Calculated properties

GGA-PBEsol predicts that a neutral N vacancy in Ta5MoN6 (P-6) (36-atom cell) has a near-Fermi-level density of states (DOS, window half-width ≈ 0.4 eV) of 0.275 states/eV per atom.
r2SCAN+SOC gives the calcium zinc gallium silicide Ca2Zn4Ga3Si (P-4m2, No. 115) a near-Fermi-level density of states (DOS, window half-width ≈ 0.4 eV) of 0.286 states/eV per atom.
rVV10 gives a sheet of Mo2STe3 (C2/m) (4 layers) a cleavage energy of 0.50 J/m2.
HSE06 predicts that the (11-20) surface of Ni-Cu-Sn compound NiCuSn2 (P-3m1, No. 164) (8.0 Å film) has a workfunction of 4.57 eV.
BEEF-vdW gives Y6Ga6Se2S (C2/m, No. 12) a near-Fermi-level density of states (DOS, window half-width ≈ 0.4 eV) of 0.248 states/eV per atom.
LDA gives the (0 1 0) surface of In3Al2PSb4 (Cm, No. 8) (6.6 Å film) an ionization potential (IP) of 4.94 eV.
GGA-PBEsol gives the (0 0 1) surface of sodium holmium chloride Na3HoCl6 (P21/c, No. 14) (20.1 Å film) an ionization potential (IP) of 6.36 eV.
BEEF-vdW predicts that the (11-20) surface of Mg-La-Sc-Pd compound MgLaSc2Pd4 (R-3m, No. 166) (11.4 Å film) has a near-Fermi-level density of states (DOS, window half-width ≈ 0.2 eV) of 0.740 states/eV per atom.
GGA-PBEsol gives BiTeS (C2/m) (remark: doubtful: the k-mesh, or the interpolation on it, may be too coarse) a c-axis lattice parameter of 5.630 Å and a mean nearest-neighbor separation of 2.755 Å.
r2SCAN+D3(BJ) gives Ag substituting for Cu in Mg4CuO5 (I4/mmm) (1 in 5) (remark: doubtful: it includes the strain energy of another functional's geometry) a substitutional energy of 1.59 eV.
r²SCAN predicts that Re substituting for Mo in Ta3W3Mo (R3m) (1 in 4) has a substitutional energy of -0.54 eV.
r2SCAN+SOC gives Hf2TiCu4Si4 (C2/m) a near-Fermi-level density of states (DOS, window half-width ≈ 0.4 eV) of 0.412 states/eV per atom.
PBEsol+DMFT gives the Rh-Co-Pt compound Rh2Co8Pt (C2/m, No. 12) a largest persistent d-electron local moment in the paramagnet of 0.975 μB, a largest instantaneous d-shell magnetic moment of 1.704 μB and a ratio of the quasiparticle effective mass to the band mass of 2.445.
MACE-MPA-0 (machine-learned potential) predicts that the molybdenum germanide Mo2Ge3 (C2/m, No. 12) has an E_f of 0.01 eV/atom.
AK13 predicts that a Ge atom occupying a Bi lattice site in zinc bismuth vanadium oxide Zn2BiVO6 (P-1, No. 2) (1 in 4) has a net magnetic moment of the simulation cell (spin only) of 1 μB and a maximum site-projected spin moment of 0.442 μB.
r2SCAN+D3(BJ)-ATM predicts that the (11-20) surface of strontium tantalum oxide SrTa2O6 (P-31m, No. 162) (5.3 Å film) has an ionization potential (IP) of 6.94 eV.